Computed values

Be2Mg2ZnO5 (Imm2)
functional: GGA-PBEsol
mixing energy relative to Be2Zn3O5 and Be2Mg3O5 in the Imm2 structure: -3.025 meV per atom